Computed values

compound & space group & case & functional & remark & equilibrium activation energy for diffusion by the Rh vacancy mechanism, relative to its most stable site (Rh-rich limit) [eV] & activation energy for Rh-vacancy-mediated diffusion at equilibrium under Al-rich conditions, referenced to the most stable site [eV] \\
\hline
cubic rhodium aluminide & Pm-3m, #221 & Zn impurity, chemical-potential range limited by precipitation of the pure elements or by vacancies forming spontaneously, without other compounds as competing phases & RPBE on r2SCAN geometries & the same calculation in r2SCAN missed its lab check; this route is in doubt & 8.10 & 3.34 \\